Calculated properties

1. cuprite Cu2O: HSE06 hybrid DFT calculated band gap 2.05 eV [lab value: band gap 2.17 eV (0 K, direct)]
2. In2SeS in P-3m1, sheet, 1 layer: HSEsol (remark: doubtful) electron affinity 4.33 eV